Compound	System	Method	Remark	s contribution to the local spin moment in the PAW sphere [electrons]	Spin-up minus spin-down p occupancy of the atom's PAW sphere [electrons]	d-projected spin population within the atomic PAW sphere [electrons]
InGaZnO4 quenched into the amorphous state at 270 K ps⁻¹	In atom (neighbours O at 2.03, 2.06, 2.11 and 2.13 Å; nearest metal Zn at 3.09 Å; 7.7 Å from the defect) at an O vacancy holding one H (charge 0; as H on metal; the missing O was bonded to 1 In and 2 Ga; nearest metals Ga at 1.7 Å, Ga at 1.7 Å, Zn at 2.9 Å, In at 3.4 Å and Zn at 3.5 Å)	r²SCAN	a learned potential made the glass; this form is never the stable one in HSE06	0.003	0.003	0.001